Calculated properties

With DFT (PBEsol), we obtain for Bi3AlO6 (Imm2) a volume of 14.4 Å³/atom.
With GFN1-xTB (tight binding), we obtain for ordered Ge0.75Si0.25 (Cm) a volume of 23.7 Å³/atom.
With PET-OMAD-S (machine-learned potential), we obtain for CSi3 (P3m1) a volume of 14.5 Å³/atom.
With MACE-MPA-0 (machine-learned potential), we obtain for CuNi (P-6m2) (P = 7.5 GPa) a volume of 10.9 Å³/atom.